We ran MACE-MPA-0 (machine-learned potential) on a neutral vacant Te site (VTe) (site 3 of 4) in ordered W0.5Mo0.5Te2 (space group P-3m1) (supercell size: 36 atoms, reference: pure elements) (remark: doubtful: it includes the strain energy of another functional's geometry) and found that its formation enthalpy is 2.25 eV.
When a neutral vacant Zr site (VZr) (next to 6 N) in HfZr2CN2 (space group P3m1) (supercell size: 24 atoms, reference: pure elements) is calculated with rev-vdW-DF2 (remark: doubtful: it includes the strain energy of another functional's geometry), the formation enthalpy is 3.74 eV.
We ran PET-OMat-S (machine-learned potential) on a neutral vacant Ti site (VTi) in HfTiS2Se2 (space group P2/m) (supercell size: 24 atoms, reference: pure elements) (remark: doubtful: it includes the strain energy of another functional's geometry) and found that its formation enthalpy is 6.21 eV.
We ran PBEsol on neutral Te on the Pt site (TePt) in PtBiTe (space group P213) (supercell size: 24 atoms, reference: pure elements) and found that its formation enthalpy is 2.16 eV.
When a neutral vacant Al site (VAl) (site 1 of 6) in ordered AlAs0.5Sb0.5 (space group P1) (supercell size: 24 atoms, reference: pure elements) is calculated with PBE (remark: doubtful), the formation enthalpy is 2.67 eV.
When a neutral Te self-interstitial (Te_{i}) in Hf2SSe2Te (space group P3m1) (supercell size: 24 atoms, reference: pure elements) is calculated with rev-vdW-DF2 (remark: doubtful: it includes the strain energy of another functional's geometry), the formation enthalpy is 2.55 eV.
When a neutral vacant W site (Va_{W}) in WVS4 (space group P-6m2) (supercell size: 24 atoms, reference: pure elements) is calculated with PBE+D3(BJ), the formation enthalpy is 6.44 eV.
We ran PBE+D3(BJ) on a neutral Se-on-Ag antisite in AgSe (space group F-43m) (32-atom cell, Se-rich) and found that its formation enthalpy is 0.11 eV.